{"compound": "RhCu2Al2", "space_group": "Cm", "method": "DFT-PBEsol", "remark": "without LO-TO splitting", "ω_max(Γ) [1/cm]": 370}